At the transition-state theory on rev-vdW-DF2//r²SCAN+rVV10 level, the reaction O-[C3H9Si]* + SiH(NMe2)3 → O-SiH(NMe2)2* + [C3H9Si]NMe2 (SiH(NMe2)3 = tris(dimethylamino)silane) at a full inhibitor layer of (dimethylamino)trimethylsilane (bound by SiMe3(NMe2) + H* → SiC3H9* + C2H7N; 0.7 per nm²) on SiOCH model surface of methylated a-SiO2 (2.8 Si-CH3/nm², 1.4 OH/nm²) (at a gas pressure of 10 Pa, in a 1.45 nm² simulation cell) (remark: not checked against measurements; from a constrained structure, not a true saddle; one patch of a glass that a learned potential made; the slab may have a lower form; with estimated vibrations) shows an activation energy for reaction out of the adsorbed state from the Arrhenius equation at 250 °C of 1.97 eV, a common logarithm of the forward reaction rate coefficient (per second, from the adsorbed state) at 250 °C of -7.9, a lg(k_rev/s⁻¹), T = 250 °C of -2.5 and a log10 of the reactive uptake coefficient at 250 °C of -20.6.
At the transition-state theory on r²SCAN+rVV10 level, the reaction O-H* + InMe3 → O-InMe2* + CH4 (InMe3 = trimethylindium) at a full inhibitor layer of butanethiol (bound by BuSH + OH* → C4H9S* + H2O; 3.3 per nm²) on amorphous HfO2 with 6.7 OH/nm² (at a gas pressure of 10 Pa, in a 1.19 nm² simulation cell) (remark: not checked against measurements; one patch of a glass that a learned potential made; with estimated vibrations) shows an activation energy for reaction out of the adsorbed state from the Arrhenius equation at 250 °C of 0.65 eV, a log10 of the attempt frequency for reaction from the adsorbed state in s⁻¹ at 250 °C of 13.2, a common logarithm of the forward reaction rate coefficient (per second, from the adsorbed state) at 250 °C of 6.9, a lg(k_rev/s⁻¹), T = 250 °C of -6.7, an Arrhenius activation energy for desorption of the gaseous product at 250 °C of 0.03 eV and a log10(ν_des / s⁻¹) of the gaseous product at 250 °C of 12.9.
At the transition-state theory on optB88-vdW//r²SCAN+rVV10 level, the reaction Ru(dmpd)2 → C14H21Ru* + H* (by C-H scission; Ru(dmpd)2 = bis(2,4-dimethylpentadienyl)ruthenium) at a full inhibitor layer of (dimethylamino)trimethylsilane (bound by SiMe3(NMe2) → SiC5H14N* + ½ H2; 1.9 per nm²) on clean Ru(0001) (at a gas pressure of 10 Pa, in a 1.57 nm² simulation cell) (remark: not checked against measurements; an unconfirmed saddle; the inhibitors move aside, over an unknown barrier; with estimated vibrations) shows an activation energy for reaction out of the adsorbed state from the Arrhenius equation at 250 °C of 1.30 eV and a common logarithm of the forward reaction rate coefficient (per second, from the adsorbed state) at 250 °C of -0.1.
At the transition-state theory on rev-vdW-DF2//r²SCAN+rVV10 level, the reaction Ru(tmm)(CO)3 → Ru(tmm)(CO)2* + CO* (Ru(tmm)(CO)3 = tricarbonyl(trimethylenemethane)ruthenium) at a full inhibitor layer of butanethiol (bound by BuSH → C4H9S* + ½ H2; 5.9 per nm²) on clean Cu(100) (at a gas pressure of 10 Pa, in a 1.01 nm² simulation cell) (remark: not checked against measurements; a higher saddle may lie on the way; a surface atom is drawn up, over an unknown barrier; an unconfirmed saddle; with estimated vibrations) shows an activation energy for reaction out of the adsorbed state from the Arrhenius equation at 250 °C of 2.83 eV, a common logarithm of the forward reaction rate coefficient (per second, from the adsorbed state) at 250 °C of -14.5 and a log10 of the forward turnover frequency in s⁻¹ at 250 °C, neglecting the reverse reaction of -26.2.
According to transition-state theory on r²SCAN+rVV10, the reaction Cu(dmap)2 → Cu(dmap)* + dmap* (Cu(dmap)2 = bis(1-dimethylamino-2-propoxo)copper) at a full inhibitor layer of aniline (bound by aniline → C6H6N* + ½ H2; 4.5 per nm²) on pristine TiN(100) (at a gas pressure of 10 Pa, in a 1.78 nm² simulation cell) (remark: not checked against measurements; a surface atom is drawn up, over an unknown barrier; from a constrained structure, not a true saddle; its electronic state is in doubt; with estimated vibrations) has an activation energy for reaction out of the adsorbed state from the Arrhenius equation at 250 °C of 4.62 eV and a common logarithm of the forward reaction rate coefficient (per second, from the adsorbed state) at 250 °C of -32.1.
At the transition-state theory on r²SCAN+rVV10 level, the reaction Hf(NMe2)4 → C8H23HfN4* + H* (by C-H scission; Hf(NMe2)4 = tetrakis(dimethylamido)hafnium) at a full inhibitor layer of 1-octanethiol (bound by OctSH → C8H17S* + ½ H2; 6.1 per nm²), less one molecule per cell, on clean W(110) (at a gas pressure of 10 Pa, in a 1.48 nm² simulation cell) (remark: not checked against measurements; from a constrained structure, not a true saddle; the inhibitors move aside, over an unknown barrier; with estimated vibrations) shows an activation energy for reaction out of the adsorbed state from the Arrhenius equation at 250 °C of 4.83 eV, a log10 of the attempt frequency for reaction from the adsorbed state in s⁻¹ at 250 °C of 8.5, a common logarithm of the forward reaction rate coefficient (per second, from the adsorbed state) at 250 °C of -38.0 and a log10 of the reactive uptake coefficient at 250 °C of -52.7.